DFT results

## Sc3Ti3N5 (space group Cm)
DFT-r2SCAN results
rigidity modulus: 152 GPa
Young's modulus: 366 GPa

## orthorhombic CoNiSi<sub>2</sub> (cobalt nickel silicide) (space group Pmn2<sub>1</sub>, no. 31)
DFT-r2SCAN results
rigidity modulus: 92 GPa
Young's modulus: 238 GPa

## hexagonal Nb<sub>3</sub>AsS<sub>3</sub> (space group P6<sub>3</sub>/m, no. 176)
r²SCAN+rVV10 results
rigidity modulus: 57 GPa
Young's modulus: 144 GPa

## monoclinic CuReO<sub>4</sub> (copper rhenium oxide) (space group P2/c, no. 13)
DFT-r2SCAN results
rigidity modulus: 35 GPa
Young's modulus: 95 GPa

## half-Heusler HfIrAs
DFT-r2SCAN results
rigidity modulus: 66.4 GPa
Young's modulus: 177 GPa

## hexagonal Mo<sub>9</sub>Se<sub>11</sub> (molybdenum selenide) (space group P6<sub>3</sub>/m, no. 176)
DFT-r2SCAN results
rigidity modulus: 16 GPa
Young's modulus: 43 GPa

## orthorhombic TiGeO<sub>4</sub> (space group Cmcm, no. 63)
DFT-r2SCAN results
rigidity modulus: 65 GPa
Young's modulus: 162 GPa

## triclinic Gd<sub>12</sub>Al<sub>17</sub>Si<sub>3</sub>O<sub>45</sub>N<sub>3</sub> (space group P1, no. 1)
DFT-r2SCAN results
rigidity modulus: 109 GPa
Young's modulus: 273 GPa

## monoclinic CdIn<sub>4</sub>As<sub>4</sub>Te (space group C2/m, no. 12)
r²SCAN+rVV10 results
rigidity modulus: 23 GPa
Young's modulus: 59 GPa

## tetragonal Zr<sub>5</sub>In<sub>12</sub>Sn<sub>3</sub> intermetallic (space group I4/m, no. 87)
DFT (LDA) results
rigidity modulus: 56 GPa
Young's modulus: 142 GPa

## trigonal Zr<sub>20</sub>Cd<sub>7</sub>Ga<sub>5</sub>N<sub>12</sub> (zirconium cadmium gallium nitride) (space group P3m1, no. 156)
DFT-r2SCAN results
rigidity modulus: 71 GPa
Young's modulus: 181 GPa

## triclinic Cs<sub>8</sub>As<sub>2</sub>Se<sub>7</sub> (space group P-1, no. 2)
r²SCAN+rVV10 results
rigidity modulus: 5 GPa
Young's modulus: 13 GPa

## monoclinic Cs<sub>3</sub>Na<sub>2</sub>Ti<sub>8</sub>O<sub>18</sub> (cesium sodium titanium oxide) (space group C2/m, no. 12)
DFT-r2SCAN results
rigidity modulus: 26 GPa
Young's modulus: 68 GPa

## KIrO2 (space group P63/mmc)
DFT-r2SCAN results
rigidity modulus: 78 GPa
Young's modulus: 196 GPa

## trigonal ThTe<sub>2</sub> (thorium telluride) (space group P-3m1, no. 164)
DFT-r2SCAN results
rigidity modulus: 9 GPa
Young's modulus: 22 GPa

## Li2Ni2Ga3 (space group R-3m)
DFT-r2SCAN results
rigidity modulus: 58 GPa

## orthorhombic Cs<sub>20</sub>Li<sub>2</sub>Ag<sub>8</sub>BiTa<sub>9</sub>Te<sub>40</sub> (space group F222, no. 22)
r²SCAN+rVV10 results
rigidity modulus: 5 GPa
Young's modulus: 14 GPa

## rhombohedral CuBe<sub>7</sub>Zn<sub>4</sub> intermetallic (space group R3m, no. 160)
DFT-r2SCAN results
rigidity modulus: 86 GPa
Young's modulus: 209 GPa

## NiTi7V7O24(PO4) (space group P1)
r²SCAN+U results
rigidity modulus: 49 GPa
Young's modulus: 131 GPa

## rhombohedral ordered Na<sub>0.25</sub>Li<sub>0.75</sub>TiB<sub>3</sub> (space group R-3m, no. 166)
DFT-r2SCAN results
rigidity modulus: 60 GPa
Young's modulus: 143 GPa

## triclinic GdFe<sub>15</sub>InSi<sub>15</sub>O<sub>48</sub> (space group P1, no. 1)
r²SCAN+U results
rigidity modulus: 44 GPa
Young's modulus: 114 GPa

## orthorhombic CuGeO<sub>3</sub>
r²SCAN+U results
rigidity modulus: 30 GPa
Young's modulus: 76 GPa

## MnCoB2 (space group Amm2)
DFT-r2SCAN results
rigidity modulus: 164 GPa
Young's modulus: 400 GPa

## orthorhombic Ca<sub>3</sub>Ru<sub>2</sub>O<sub>7</sub> (calcium ruthenium oxide) (space group Cmc2<sub>1</sub>, no. 36)
r²SCAN+rVV10 results
rigidity modulus: 65 GPa
Young's modulus: 173 GPa